r2SCAN+rVV10 gives Cu2SrK2Ge2Se6 (C2) a calculated density of 4.19 g/cc, a formation energy with respect to competing phases of 33 meV atom⁻¹ and a cohesive energy of 3.69 eV/atom.